| Compound | System | Method | Remark | Result |
|---|---|---|---|---|
| neutral Cd atom interacting with a second neutral Cd atom in vacuum | lowest electronic state found, the interaction energy over the bare nuclei's repulsion | scalar-relativistic r²SCAN | not checked against measurements | Coulomb screening function at an internuclear distance of 0.8 Å 0.0155; Coulomb screening function at an internuclear distance of 0.9 Å 0.0110; Coulomb screening function at an internuclear distance of 1 Å 0.00795; Coulomb screening function at an internuclear distance of 1.1 Å 0.00576; Coulomb screening function at an internuclear distance of 1.2 Å 0.00417; Coulomb screening function at an internuclear distance of 1.3 Å 0.00299 |
| an isolated pair of neutral I and Re atoms | lowest electronic state found, the interaction energy over the bare nuclei's repulsion | scalar-relativistic r²SCAN | not checked against measurements | Coulomb screening function at an internuclear distance of 0.4 Å 0.0596; Coulomb screening function at an internuclear distance of 0.45 Å 0.0465; Coulomb screening function at an internuclear distance of 0.5 Å 0.0370; Coulomb screening function at an internuclear distance of 0.6 Å 0.0245; Coulomb screening function at an internuclear distance of 0.7 Å 0.0164; Coulomb screening function at an internuclear distance of 0.8 Å 0.0112 |
| an isolated pair of neutral Sc and Os atoms | lowest electronic state found, the interaction energy over the bare nuclei's repulsion | scalar-relativistic r²SCAN | not checked against measurements; lacks spin-orbit coupling, which matters here | Coulomb screening function at an internuclear distance of 1.6 Å 9.67e-06; Coulomb screening function at an internuclear distance of 1.8 Å -0.000256; Coulomb screening function at an internuclear distance of 2 Å -0.000386 |
| neutral Ti atom interacting with a neutral Rb atom in vacuum | lowest electronic state found, the interaction energy over the bare nuclei's repulsion | scalar-relativistic r²SCAN | not checked against measurements | Coulomb screening function at an internuclear distance of 0.6 Å 0.0416; Coulomb screening function at an internuclear distance of 0.7 Å 0.0300; Coulomb screening function at an internuclear distance of 0.8 Å 0.0216; Coulomb screening function at an internuclear distance of 0.9 Å 0.0155 |
| neutral Mo atom interacting with a neutral Ta atom in vacuum | lowest electronic state found, the interaction energy over the bare nuclei's repulsion | scalar-relativistic r²SCAN | not checked against measurements; lacks spin-orbit coupling, which matters here | Coulomb screening function at an internuclear distance of 1.8 Å -6.61e-05; Coulomb screening function at an internuclear distance of 2 Å -0.000150 |
| neutral La atom interacting with a neutral Ir atom in vacuum | lowest electronic state found, the interaction energy over the bare nuclei's repulsion | scalar-relativistic r²SCAN | not checked against measurements | Coulomb screening function at an internuclear distance of 0.4 Å 0.0573; Coulomb screening function at an internuclear distance of 0.45 Å 0.0449; Coulomb screening function at an internuclear distance of 0.5 Å 0.0360; Coulomb screening function at an internuclear distance of 0.6 Å 0.0238; Coulomb screening function at an internuclear distance of 0.7 Å 0.0158; Coulomb screening function at an internuclear distance of 0.8 Å 0.0108 |
| neutral Tc atom interacting with a neutral Cs atom in vacuum | lowest electronic state found, the interaction energy over the bare nuclei's repulsion | scalar-relativistic r²SCAN | not checked against measurements; r2SCAN's free Tc atom has a configuration that isn't the lowest in CCSD(T) | Coulomb screening function at an internuclear distance of 1.1 Å 0.00576; Coulomb screening function at an internuclear distance of 1.2 Å 0.00415; Coulomb screening function at an internuclear distance of 1.3 Å 0.00297; Coulomb screening function at an internuclear distance of 1.4 Å 0.00210; Coulomb screening function at an internuclear distance of 1.5 Å 0.00147; Coulomb screening function at an internuclear distance of 1.6 Å 0.00102 |
| an isolated pair of neutral Re atoms | lowest electronic state found, the interaction energy over the bare nuclei's repulsion | scalar-relativistic r²SCAN | not checked against measurements | Coulomb screening function at an internuclear distance of 0.45 Å 0.0412; Coulomb screening function at an internuclear distance of 0.5 Å 0.0322; Coulomb screening function at an internuclear distance of 0.6 Å 0.0195; Coulomb screening function at an internuclear distance of 0.7 Å 0.0123; Coulomb screening function at an internuclear distance of 0.8 Å 0.00796; Coulomb screening function at an internuclear distance of 0.9 Å 0.00519 |